Simulation summary

Crystal & Space group & Method & Result \\
\hline
NpIn$_{2}$I$_{4}$Br$_{2}$ & #12 & r2SCAN+rVV10 & minimum neptunium–bromine bond distance d$_{min}$ 2.72 Å; minimum neptunium–iodine bond distance d$_{min}$ 3.00 Å; minimum indium–bromine bond distance d$_{min}$ 3.34 Å \\
MgTi5Pd6 & Immm & r²SCAN & minimum titanium–palladium bond distance d$_{min}$ 2.66 Å; minimum magnesium–palladium bond distance d$_{min}$ 2.68 Å \\
InRb$_{3}$O$_{3}$ & #12 & r²SCAN & minimum indium–oxygen bond distance d$_{min}$ 2.04 Å; minimum rubidium–oxygen bond distance d$_{min}$ 2.66 Å \\
YBi2F11 & Ibam & r²SCAN & minimum bismuth–fluorine bond distance d$_{min}$ 2.10 Å; minimum yttrium–fluorine bond distance d$_{min}$ 2.27 Å \\
PuP$_{2}$ClO$_{8}$ & #12 & r²SCAN & minimum phosphorus–oxygen bond distance d$_{min}$ 1.52 Å; minimum chlorine–oxygen bond distance d$_{min}$ 1.86 Å; minimum plutonium–oxygen bond distance d$_{min}$ 2.20 Å \\
Tl2WI2Cl4 & C2/m & r2SCAN+U+rVV10 & minimum tungsten–chlorine bond distance d$_{min}$ 2.38 Å; minimum tungsten–iodine bond distance d$_{min}$ 2.80 Å; minimum thallium–chlorine bond distance d$_{min}$ 3.40 Å \\
ZnAu$_{6}$Ba$_{12}$ & #204 & r²SCAN & nearest-neighbour Au–Au distance 2.95 Å; minimum barium–gold bond distance d$_{min}$ 3.21 Å; minimum barium–zinc bond distance d$_{min}$ 4.15 Å \\
RuNi$_{3}$Ge$_{2}$ & #26 & r²SCAN & minimum nickel–germanium bond distance d$_{min}$ 2.28 Å; minimum ruthenium–germanium bond distance d$_{min}$ 2.47 Å \\
Fe2CrO4 & P41 & r2SCAN+U & minimum iron–oxygen bond distance d$_{min}$ 1.88 Å; minimum chromium–oxygen bond distance d$_{min}$ 1.97 Å \\
GaFeSc & #38 & r²SCAN & nearest-neighbour Fe–Fe distance 2.42 Å; minimum iron–gallium bond distance d$_{min}$ 2.49 Å; minimum scandium–gallium bond distance d$_{min}$ 2.88 Å; minimum scandium–iron bond distance d$_{min}$ 2.93 Å \\
HgCs$_{2}$Sb$_{4}$S$_{8}$ & #2 & r2SCAN+rVV10 & minimum antimony–sulfur bond distance d$_{min}$ 2.38 Å; minimum mercury–sulfur bond distance d$_{min}$ 2.46 Å; minimum cesium–sulfur bond distance d$_{min}$ 3.43 Å \\
InMgLa$_{3}$ & #63 & r²SCAN & minimum lanthanum–magnesium bond distance d$_{min}$ 3.41 Å; minimum lanthanum–indium bond distance d$_{min}$ 3.42 Å \\